DFT results

| crystal | system | functional | remark | ⁷¹Ga QCC (C_Q) [MHz] | EFG tensor asymmetry |
|---|---|---|---|---|---|
| amorphous GaZnO_x (Ga/Zn = 1/2) | Ga atom (with a share of the trapped electrons; neighbours O at 1.93, 1.96 and 2.01 Å; nearest metal Zn at 2.57 Å; 1.7 Å from the defect) at an O vacancy holding one H (charge -1; as H on metal; the missing O was bonded to 1 Ga and 3 Zn; nearest metals Zn at 1.3 Å, Ga at 1.7 Å, Zn at 2.0 Å, Zn at 2.1 Å and Zn at 3.2 Å) | LAK on r2SCAN geometries | such values missed their lab check; a learned potential made the glass; it may ionize in a larger cell; metals trap two of the electrons, and in HSE06 such forms are almost never as stable as charge +1 | -29.4 | 0.39 |